Computed values

## BiF5 in C2/c
HSE06 results
electronic permittivity: 2.44
refractive index: 1.56
birefringence: 0.029
reflectance below the gap: 0.048
electronic polarisability: 6.59 Å³ per formula unit

## Ba4O10Sn3 in I4/mmm
r²SCAN results
electronic permittivity: 4.19
ionic permittivity: 13.2
refractive index: 2.05
birefringence: 0.008
reflectance below the gap: 0.118
electronic polarisability: 31.5 Å³ per formula unit

## KYHP3O10 in P-1
HSE06 results
electronic permittivity: 2.49
refractive index: 1.58
birefringence: 0.037
reflectance below the gap: 0.050
electronic polarisability: 16.3 Å³ per formula unit

## half-Heusler LiPZn
r²SCAN results
electronic permittivity: 8.75
ionic permittivity: 5.41
refractive index: 2.96
birefringence: 0.000
reflectance below the gap: 0.245
electronic polarisability: 7.99 Å³ per formula unit